CaMg2PBi (P3m1), +2.4% biaxial strain in the (11-20) plane | GGA-PBE | hole effective mass (harmonic mean over directions): 0.193 m_0
tetragonal PbSrHf2O6 (P4mm) | GGA-PBE (remark: doubtful) | hole effective mass (harmonic mean over directions): 1.892 m_0
cubic ordered BaZr0.5Ti0.5O3 (Fm-3m), uniaxial strain ∥ [111]: -0.5% | GGA-PBE (remark: doubtful) | hole effective mass (harmonic mean over directions): 1.244 m_0
trigonal SrCeO3 (P3m1) | PBE+U | hole effective mass (harmonic mean over directions): 3.475 m_0 | Voigt–Reuss–Hill shear modulus: 27.29 GPa | E_Hill: 75.23 GPa | elastic modulus C11: 173.9 GPa | elastic modulus C12: 123.8 GPa
orthorhombic KLaTi2O6 (Pmm2), applied [001]–[010] shear of +5.4% | GGA-PBE (remark: doubtful) | hole effective mass (harmonic mean over directions): 1.160 m_0
rhombohedral ordered Mg0.5Zn0.5SnO3 (R3) | revPBE | hole effective mass (harmonic mean over directions): 2.369 m_0
orthorhombic Ba2Hf2O5S (Pmmm) | GGA-PBE (remark: doubtful) | hole effective mass (harmonic mean over directions): 0.979 m_0
Li2BiNbO6 (R-3) | TPSS | hole effective mass (harmonic mean over directions): 1.958 m_0
TiO2-II (Pbcn), -1.5% biaxial strain in the (100) plane | GFN1-xTB (tight binding) | hole effective mass (harmonic mean over directions): 1.023 m_0 | strain energy Es: 4.205 meV/atom | average in-plane stress (σxx + σyy)/2 (tensile > 0): -4.999 GPa; vs experimental value: unstrained TiO2 (anatase, I41/amd): hole mass = 0.8 m_e (298 K)
orthorhombic Be3ZnO4 (Amm2), uniaxial strain ∥ [010]: +1.5% | GGA-PBEsol | hole effective mass (harmonic mean over directions): 1.297 m_0
tetragonal BaSrZrSnO6 (P4/nmm) | GGA-PBEsol (remark: doubtful) | hole effective mass (harmonic mean over directions): 1.196 m_0
monoclinic Sc4HfGeSi2O14 (Cm), lattice fixed to that of In4HfGeSi2O14 | GGA-PBEsol (remark: doubtful) | hole effective mass (harmonic mean over directions): 4.157 m_0